{"compound": "O vacancy near the interface of amorphous SiO2 on monolayer MoS2", "system": "within a-SiO2, 7.3 Å beyond interface 2, first shell of 2 Si", "method": "r2SCAN+rVV10", "remark": "one site in one model; shallow levels aren't counted", "stable net charge for a Fermi energy anywhere between the band edges of the MoS2 monolayer [e]": 0.00}